compound & symmetry & case & functional & remark & result \\
\hline
Pt₅Al₃ & Pbam, no. 55 & (100) facet, Pt-terminated, with Al beneath & r2SCAN & - & surface energy 1.87 J/m² \\
Hf2NbC3 & P-3m1 & (10-12) surface, ending in Hf2NbC3 over Hf2NbC3 & r2SCAN & - & surface energy 1.69 J/m² \\
BaBiBSe₄ & C2/m, no. 12 & - & r2SCAN+rVV10 & - & calculated direct band gap 1.82 eV; calculated band gap with SOC 1.30 eV \\
Sr2AlGeP & P21/m & Li on Sr's site, site 2e at 0.18 0.25 0.4 & r2SCAN+rVV10 with HSE06 band edges & - & acceptor ionization energy (0/1−) 0.01 eV; (0/1−) defect level below the bottom of the conduction band 0.68 eV \\
Ca₅Al₂Sb₆ & Pbam, no. 55 & Vac_Sb, site 4h at 0.02 0.4 0.5 & HSE06 & - & (1+/0) defect level above the top of the valence band 0.44 eV; donor ionization energy (1+/0) 0.19 eV; acceptor ionization energy (0/1−) 0.55 eV; (0/1−) defect level below the bottom of the conduction band 0.08 eV \\
Sr₂Mg(BO₃)₂ & C2/m, no. 12 & (001) facet, Sr-terminated, with 2 O beneath, from the bulk band edges & r2SCAN & - & conduction band minimum below the vacuum level -1.12 eV \\
IrGa₃ & P4₂/mnm, no. 136 & (100) facet, terminated by a half layer of Ga, with 2 Ga and Ir beneath, from the bulk band edges & HSE06 & - & VBM depth below vacuum 4.36 eV \\
MgZn3S4 & I-42m & N on S's site & HSE06 & - & acceptor ionization energy (0/1−) 0.54 eV; (0/1−) defect level below the bottom of the conduction band 3.08 eV \\
diopside-type CaMgGe₂O₆ & - & Ge_Mg, in the growth that favours it most & r2SCAN with HSE06 band edges & further charges may be stable & formation energy (EF = Eg/2) -0.25 eV \\
2H-carborundum & - & Cᵢ & HSE06 & - & (1−/2−) defect level above the top of the valence band 2.89 eV; (1−/2−) defect level below the bottom of the conduction band 0.27 eV \\
TiP2O6F2 & P-3 & (0001) surface, ending in F over P & r2SCAN+rVV10 & - & Δz of surface F (positive away from the slab center) 0.00 Å \\
alpha-Ga₄GeO₈ & C2/m, no. 12 & (001) facet, O-terminated, with Ga beneath, from the bulk band edges & r2SCAN & - & conduction band minimum below the vacuum level 5.24 eV \\
HfMn₆Sn₆ & P6/mmm, no. 191 & (0001) facet, terminated by 2 Sn, with Sn beneath & r2SCAN & - & work function φ 4.51 eV \\
triclinic dimagnesium diborate & - & Oᵢ & r2SCAN with HSE06 band edges & - & zero-phonon transition energy for electron capture by the q = -1 defect 4.08 eV; relaxation energy E_rel (electron capture, initial charge -1) 2.19 eV; mean energy of the phonons coupled to electron capture by a center of charge -1 85 meV; lower-bound Huang-Rhys factor for capture of an electron by the defect with charge -1 25.8; classical energy barrier to non-radiative electron capture by the defect in charge state -1 0.40 eV; peak emission energy Eem for electron capture at charge -1 (if radiative) 1.88 eV \\
AlTaO₄ (aluminum orthotantalate) & C2/m, no. 12 & Ta_Al & r2SCAN with HSE06 band edges & - & (2+/1+) defect level above the top of the valence band 4.30 eV; (2+/1+) defect level below the bottom of the conduction band 1.44 eV; (1+/0) defect level above the top of the valence band 4.66 eV; donor ionization energy (1+/0) 1.08 eV; acceptor ionization energy (0/1−) 5.12 eV; (0/1−) defect level below the bottom of the conduction band 0.62 eV \\
SrMgZnGe2 & I-4m2 & (101) surface, ending in Mg over Ge & r2SCAN & - & work function φ 3.67 eV \\
LuVₓMn₁₋ₓO₃ (x = 0.25) & Pnma, no. 62 & random solid solution & r2SCAN+U & - & mean V–O NN distance 2.01 Å; mean Mn–O NN distance 2.02 Å \\
Rb2AgAs3Se6 & P21/c & interstitial Se, in the growth that favours it most & r2SCAN+rVV10 with HSE06 band edges & further charges may be stable & formation energy (EF = Eg/2) 0.81 eV \\
Ba₂TiS₄ & P2₁/m, no. 11 & Cr_Ti & r2SCAN+rVV10 with HSE06 band edges & - & (1−/2−) defect level above the top of the valence band 3.12 eV; (1−/2−) defect level below the bottom of the conduction band 0.18 eV \\
Ti3B4 & Immm & (011) surface, ending in Ti over B and, on the other side, ending in Ti over Ti and B & r2SCAN & - & average surface energy 3.84 J/m²; mean surface stress (fxx + fyy)/2 (tension positive) 1.4 N/m \\
KBH₄ (potassium tetrahydridoborate) & P4₂/nmc, no. 137 & (001) facet, terminated by 2 H, with KB beneath, from the bulk band edges & HSE06 & - & VBM depth below vacuum 7.59 eV \\
α-silver gallate & - & Gaᵢ & r2SCAN with HSE06 band edges & further charges may be stable & emission FWHM at 300 K for electron capture in charge state +2 0.35 eV \\
PrOBr (praseodymium oxide bromide) & P4/nmm, no. 129 & Se_Br, in the growth that favours it most & r2SCAN+rVV10 with HSE06 band edges & - & defect formation energy of the +3 charge state for EF at the valence band edge -0.09 eV; defect formation energy of the +2 charge state for EF at the valence band edge -0.02 eV; defect formation energy of the +1 charge state for EF at the valence band edge 0.32 eV; defect formation energy of the 0 charge state for EF at the valence band edge 1.14 eV; defect formation energy of the -1 charge state for EF at the valence band edge 2.99 eV \\
cristobalite-like boron orthophosphate & - & Be_B, in the growth that favours it most & r2SCAN with HSE06 band edges & further charges may be stable & defect formation energy of the 0 charge state for EF at the valence band edge 1.51 eV; defect formation energy of the -1 charge state for EF at the valence band edge 4.01 eV \\
Sc₄GeS₂ & Cmcm, no. 63 & (001) facet, Sc-terminated, with S, Sc and ScGe beneath & r2SCAN & - & work function φ 3.25 eV \\
La₃BiO₇ & Cmcm, no. 63 & (011) facet, terminated by 2 O, with O and 2 O beneath & r2SCAN & - & occupied surface-state energy relative to the VBM 1.05 eV; mean tensile surface stress (τ11 + τ22)/2 0.6 N/m \\
CsYCdSe₃ & Cmcm, no. 63 & Vac_Cd & r2SCAN+rVV10 with HSE06 band edges & further charges may be stable & zero-phonon transition energy for electron capture by the q = -1 defect 1.95 eV; relaxation energy E_rel (electron capture, initial charge -1) 0.64 eV; mean energy of the phonons coupled to electron capture by a center of charge -1 17 meV; lower-bound Huang-Rhys factor for capture of an electron by the defect with charge -1 36.8; classical energy barrier to non-radiative electron capture by the defect in charge state -1 0.68 eV; peak emission energy Eem for electron capture at charge -1 (if radiative) 1.32 eV \\
Ca₂Zn₃Si & Fmmm, no. 69 & (001) facet, terminated by a half layer of Ca, with 2 Zn beneath & r2SCAN & - & surface energy 1.10 J/m² \\
CaMg(AsO4)F & C2/c & As vacancy, in the growth that favours it most & r2SCAN with HSE06 band edges & - & formation energy (EF = Eg/2) 6.22 eV \\
GaSb (gallium(III) antimonide) & - & Be_Ga-Hᵢ pair & r2SCAN & at or just beyond a band edge in HSE06 & (0/2−) defect level above the top of the valence band 0.66 eV \\
ordered crystalline indium gallium zinc oxide & - & Na interstitial migration, q = +1 & r2SCAN & this method missed its lab check & diffusion barrier along [0 1 0] 0.79 eV \\
Sr₂Cu(AsO₄)₂ & C2/m, no. 12 & (310) facet, terminated by 3 O, with O beneath, from the bulk band edges & r2SCAN & - & conduction band minimum below the vacuum level 5.12 eV \\